Computed values

magnesium zinc manganese fluoride MgZnMnF6 (P-31c, trigonal), (10-10) facet, terminated by ZnF2 (out of MgZnF4) over MgF2 (out of MgZnF4) and Mn2F4 by r2SCAN+U => E_surf 0.79 J m-2
MnSnSb2O8 (Cmmm, orthorhombic), (010) facet, terminated by 2 O over MnSnSb2O4 by r²SCAN => E_surf 0.69 J m-2
AgCSO3F3 (R-3), (11-20) surface, ending in half a plane of Ag2C2S2 over F by r2SCAN+rVV10 => E_surf 0.18 J m-2
intermetallic TmMn2 (P6_3/mmc, hexagonal), (0001) facet, terminated by a half-occupied layer of Mn over Tm by r²SCAN => E_surf 1.62 J m-2